With HSE06 ΔSCF on r²SCAN+rVV10 geometries, we obtain for a surface O atom (bonded to 2 Al, and to Si of the adsorbate; 0.3 Å above the adsorbate-free surface's top heavy atom) beside intact adsorbed SiH3Cl on clean α-Al₂O₃(0001) slab (adsorbed at an areal density of 0.73/nm²) (remark: its lab check passed, but had no case like this; partly dissociated, with a bond stretched by over 18%; at best metastable, as a reacted form is lower; a bond of the surface opens) an O 1s core-level binding energy (CLBE, from the surface's pre-adsorption vacuum level, aligned to one measured peak) of 537.30 eV and an O 1s binding energy shift relative to the substrate peak of 2.06 eV.